DFT results

## an isolated pair of neutral Te atoms, lowest electronic state found, relative to the separate atoms
scalar-relativistic LDA results
remark: not checked against measurements
pair potential V(r) at r = 0.8 Å: 768.4 eV
pair potential V(r) at r = 0.9 Å: 488.2 eV
pair potential V(r) at r = 1 Å: 310.7 eV
pair potential V(r) at r = 1.1 Å: 200.9 eV
pair potential V(r) at r = 1.2 Å: 132.5 eV
pair potential V(r) at r = 1.3 Å: 88.67 eV

## isolated neutral Sn–Sn diatomic system, most stable electronic state found, E = 0 for the dissociated atoms
scalar-relativistic Hartree-Fock results
remark: not checked against measurements
pair potential V(r) at r = 2.4 Å: -0.165 eV

## isolated neutral Al–Hg atom pair, most stable electronic state found, E = 0 for the dissociated atoms
scalar-relativistic ωB97M-V results
remark: not checked against measurements
pair potential V(r) at r = 1.2 Å: 54.72 eV
pair potential V(r) at r = 1.3 Å: 36.06 eV
pair potential V(r) at r = 1.4 Å: 24.02 eV
pair potential V(r) at r = 1.5 Å: 16.07 eV
pair potential V(r) at r = 1.6 Å: 10.74 eV
pair potential V(r) at r = 1.8 Å: 4.665 eV

## isolated neutral Al–Tl atom pair, most stable electronic state found, E = 0 for the dissociated atoms
scalar-relativistic CCSD(T) results
remark: not checked against measurements; lacks spin-orbit coupling, which matters here
pair potential V(r) at r = 1.6 Å: 11.05 eV
pair potential V(r) at r = 1.8 Å: 4.468 eV
pair potential V(r) at r = 2 Å: 1.275 eV
pair potential V(r) at r = 2.2 Å: -0.224 eV
pair potential V(r) at r = 2.4 Å: -0.856 eV

## an isolated pair of neutral Sr and Re atoms, lowest electronic state found, relative to the separate atoms
scalar-relativistic ωB97M-V results
remark: not checked against measurements
pair potential V(r) at r = 0.8 Å: 598.5 eV
pair potential V(r) at r = 0.9 Å: 368.0 eV
pair potential V(r) at r = 1 Å: 229.5 eV

## an isolated pair of neutral O and Tl atoms, lowest electronic state found, relative to the separate atoms
scalar-relativistic CCSD(T) results
remark: not checked against measurements
pair potential V(r) at r = 0.5 Å: 1016.4 eV
pair potential V(r) at r = 0.6 Å: 564.4 eV
pair potential V(r) at r = 0.7 Å: 327.2 eV

## isolated neutral Ar–La atom pair, most stable electronic state found, E = 0 for the dissociated atoms
scalar-relativistic Hartree-Fock results
remark: not checked against measurements
pair potential V(r) at r = 0.6 Å: 1001.6 eV
pair potential V(r) at r = 0.7 Å: 609.7 eV
pair potential V(r) at r = 0.8 Å: 397.8 eV
pair potential V(r) at r = 0.9 Å: 271.5 eV
pair potential V(r) at r = 1 Å: 189.3 eV
pair potential V(r) at r = 1.1 Å: 131.3 eV

## isolated neutral Se–Se diatomic system, most stable electronic state found, E = 0 for the dissociated atoms
scalar-relativistic MP2 results
remark: not checked against measurements
pair potential V(r) at r = 1.3 Å: 34.63 eV
pair potential V(r) at r = 1.4 Å: 20.77 eV
pair potential V(r) at r = 1.5 Å: 11.49 eV
pair potential V(r) at r = 1.6 Å: 5.377 eV
pair potential V(r) at r = 1.8 Å: -1.007 eV
pair potential V(r) at r = 2 Å: -3.202 eV